Calculated properties

[ωB97M-V//ωB97X-D3(BJ)] the gas-phase dissociative electron attachment e⁻ + SH(OiPr) → SH + OiPr⁻ (remark: not checked against measurements): thermochemical threshold energy at 0 K = 0.90 eV
[CCSD(T)//ωB97X-D3(BJ)] Cl⁻ formation from gaseous TaCl₄I by electron-induced ion-pair dissociation, leaving TaCl₃I⁺ (remark: not checked against measurements): thermochemical threshold energy at 0 K = 6.99 eV
[r2SCAN-D4//ωB97X-D3(BJ)] gas-phase dissociative ionization e⁻ + InH2(OEt) → InH(OEt) + H⁺ + 2 e⁻ (remark: not checked against measurements): thermochemical threshold energy at 0 K = 16.40 eV
[ωB97M-V//ωB97X-D3(BJ)] gas-phase dissociative ionization e⁻ + PdCp(OH) → PdCp + OH⁺ + 2 e⁻ (remark: not checked against measurements; a ground state's spin is unsure; a structure keeps a stray imaginary mode): thermochemical threshold energy at 0 K = 15.49 eV
[B2GP-PLYP-D3(BJ)//ωB97X-D3(BJ)] reaction MoCl₂Br(g) + e⁻ → MoCl₂⁻(g) + Br(g) (remark: not checked against measurements): thermochemical threshold energy at 0 K = 1.06 eV
[B2GP-PLYP-D3(BJ)//ωB97X-D3(BJ)] gas-phase dissociative electron attachment e⁻ + HfCp2H2 → HfCp2H⁻ + H (remark: not checked against measurements; a ground state's spin is unsure): thermochemical threshold energy at 0 K = 2.95 eV
[B2GP-PLYP-D3(BJ)//ωB97X-D3(BJ)] dissociative electron attachment to gas-phase C₂H₅F forming CH₃⁻ and CH₂F, parent molecule: fluoroethane (remark: not checked against measurements): thermochemical threshold energy at 0 K = 3.87 eV
[ωB97M-V//ωB97X-D3(BJ)] the gas-phase dissociative ionization e⁻ + AlH2Ph → AlHPh⁺ + H + 2 e⁻ (remark: not checked against measurements): thermochemical threshold energy at 0 K = 10.03 eV
[B2GP-PLYP-D3(BJ)//ωB97X-D3(BJ)] ionizing electron collision with gas-phase CH₂FCH=CH₂ that yields the CHFCHCH₂ cation, a neutral H atom and 2 free electrons, parent molecule: 3-fluoropropene (remark: this method's mean absolute error is over its lab check's limit): thermochemical threshold energy at 0 K = 11.27 eV
[ωB97M-V//ωB97X-D3(BJ)] Cl⁻ formation from gaseous RuClBr₂ by electron-induced ion-pair dissociation, leaving RuBr₂⁺ (remark: not checked against measurements; a ground state's spin is unsure): thermochemical threshold energy at 0 K = 8.22 eV
[B2GP-PLYP-D3(BJ)//ωB97X-D3(BJ)] dissociative electron attachment to gas-phase GeFBr₂ yielding Br⁻ and GeFBr (remark: not checked against measurements): thermochemical threshold energy at 0 K = -1.91 eV
[r2SCAN-D4//ωB97X-D3(BJ)] gas-phase dissociative electron attachment e⁻ + Ru(Me-amd)(CO)2 → Ru(CO)2⁻ + Me-amd, Me-amd: N,N'-dimethylacetamidinato (remark: not checked against measurements): thermochemical threshold energy at 0 K = 2.41 eV
[B2GP-PLYP-D3(BJ)//ωB97X-D3(BJ)] gas-phase dissociative ionization e⁻ + Ge(O)Me2 → GeMe2⁺ + O + 2 e⁻ (remark: not checked against measurements): thermochemical threshold energy at 0 K = 12.64 eV
[r2SCAN-D4//ωB97X-D3(BJ)] the gas-phase dissociative ionization e⁻ + CuCl(C2Me2) → CuCl + MeC≡CMe⁺ + 2 e⁻, C2Me2: 2-butyne (remark: not checked against measurements): thermochemical threshold energy at 0 K = 11.12 eV
[PBE0-D3(BJ)//ωB97X-D3(BJ)] gas-phase ion-pair formation e⁻ + TaCl4(OEt) → TaCl3(OEt)⁺ + Cl⁻ + e⁻ (remark: not checked against measurements): thermochemical threshold energy at 0 K = 6.69 eV
[B2GP-PLYP-D3(BJ)//ωB97X-D3(BJ)] H⁻ formation from gaseous SiHBr₂ by electron-induced ion-pair dissociation, leaving SiBr₂⁺ (remark: not checked against measurements): thermochemical threshold energy at 0 K = 10.64 eV
[ωB97M-V//ωB97X-D3(BJ)] the gas-phase dissociative ionization e⁻ + GeCl2(NH3) → GeCl(NH3)⁺ + Cl + 2 e⁻ (remark: not checked against measurements): thermochemical threshold energy at 0 K = 10.41 eV
[PBE0-D3(BJ)//ωB97X-D3(BJ)] PH₃⁺ + NbCl₅ + 2e⁻ fragmentation channel of gas-phase NbCl₅(PH₃) under electron impact (remark: not checked against measurements): thermochemical threshold energy at 0 K = 10.35 eV
[B2GP-PLYP-D3(BJ)//ωB97X-D3(BJ)] gas-phase dissociative electron attachment e⁻ + Mn(MeCp)(CO)3 → Mn(MeCp)(CO)2⁻ + CO (remark: not checked against measurements; the double hybrid and the other functionals disagree; spin-contaminated): thermochemical threshold energy at 0 K = 2.42 eV
[PBE0-D3(BJ)//ωB97X-D3(BJ)] gas-phase dissociative electron attachment e⁻ + Hf(OEt)3 → Hf(OEt)2⁻ + OEt (remark: not checked against measurements; a structure keeps a stray imaginary mode): thermochemical threshold energy at 0 K = 4.60 eV
[B2GP-PLYP-D3(BJ)//ωB97X-D3(BJ)] the gas-phase dissociative ionization e⁻ + AlMe3(thf) → AlMe3⁺ + THF + 2 e⁻, thf: tetrahydrofuran (remark: not checked against measurements): thermochemical threshold energy at 0 K = 9.83 eV
[r2SCAN-D4//ωB97X-D3(BJ)] gas-phase dissociative ionization e⁻ + SiMe3(dmae) → SiMe2(dmae) + CH3⁺ + 2 e⁻, dmae: 2-dimethylaminoethoxo (remark: not checked against measurements): thermochemical threshold energy at 0 K = 13.75 eV
[PBE0-D3(BJ)//ωB97X-D3(BJ)] gas-phase dissociative ionization e⁻ + Ru(acac)(cod) → Ru(cod)⁺ + acac + 2 e⁻, acac: acetylacetonato, cod: 1,5-cyclooctadiene (remark: not checked against measurements): thermochemical threshold energy at 0 K = 10.21 eV
[CCSD(T)//ωB97X-D3(BJ)] the gas-phase dissociative electron attachment e⁻ + ClCO → CCl + O⁻ (remark: not checked against measurements): thermochemical threshold energy at 0 K = 5.75 eV